{"compound": "monoclinic HfO2", "space_group": "P21/c", "system": "interstitial H next to interstitial H, net spin 1 μB at charge -1 and 0 μB at charge -2, in a metastable form at charge -1", "method": "HSE06 hybrid DFT", "remark": "one charge is never the lowest (negative U); it has rearranged away from the named sites; the pair isn't bound at some charges; such values missed their lab check", "emission width at 0 K (electron capture at charge -1) [eV]": 0.61}
{"compound": "zinc-blende GaAs", "space_group": "F-43m", "system": "interstitial Ir, net spin 1 μB at charge +2 and 2 μB at charge +1", "method": "r2SCAN meta-GGA", "remark": "the spin is unsure; such values missed their lab check", "emission width at 0 K (electron capture at charge +2) [eV]": 0.09}
{"compound": "4H-SiC", "system": "Au interstitial (Au_i), net spin moment: 1 μB for charge +2, 0 μB for charge +1, metastable defect configuration for charge +1", "method": "HSE06 hybrid DFT", "remark": "such values missed their lab check", "emission width at 0 K (electron capture at charge +2) [eV]": 0.32}
{"compound": "alpha-quartz SiO2", "system": "As on the Si site (As_Si), net magnetization 0 μB (q = +1), 1 μB (q = 0)", "method": "HISS", "remark": "one charge is never the lowest (negative U); such values missed their lab check", "emission width at 0 K (hole capture at charge 0) [eV]": 0.75}
{"compound": "diamond cubic Si", "space_group": "Fd-3m", "system": "Sb on Si's site next to interstitial N, net spin 0 μB at charge +2 and 1 μB at charge +1", "method": "HSE06 hybrid DFT", "remark": "such values missed their lab check", "emission width at 0 K (electron capture at charge +2) [eV]": 0.05}
{"compound": "α-GaN", "system": "Mn on the Ga site (Mn_Ga), net magnetization 2 μB (q = +2), 3 μB (q = +1)", "method": "DD-r2SCAN", "remark": "such values missed their lab check", "emission width at 0 K (electron capture at charge +2) [eV]": 0.53}
{"compound": "monoclinic ZrO2", "system": "Ru on the Zr site (Ru_Zr), net spin moment: 1 μB for charge -3, 0 μB for charge -4, metastable defect configuration for charge -4", "method": "DD-r2SCAN", "remark": "one charge is never the lowest (negative U); it has rearranged away from the named sites; the host also self-traps holes; such values missed their lab check", "emission width at 0 K (hole capture at charge -4) [eV]": 0.45}
{"compound": "beta-Si3N4", "space_group": "P63/m", "system": "Re on Si's site, net spin 0 μB at charge -1 and 1 μB at charge -2, in a metastable form at charge -1", "method": "DD-r2SCAN", "remark": "one charge is never the lowest (negative U); such values missed their lab check", "emission width at 0 K (electron capture at charge -1) [eV]": 0.51, "emission width at 0 K (hole capture at charge -2) [eV]": 0.52}
{"compound": "beta-Ga2O3", "space_group": "C2/m, monoclinic", "system": "As on the O site (As_O), 3-fold Ga-coordinated O site, mean distance 1.91 Å, total magnetic moment 1 μB for q = +2 and 0 μB for q = +1, metastable configuration for q = +1", "method": "HSE06 hybrid DFT", "remark": "one charge is never the lowest (negative U); such values missed their lab check", "emission width at 0 K (electron capture at charge +2) [eV]": 0.50}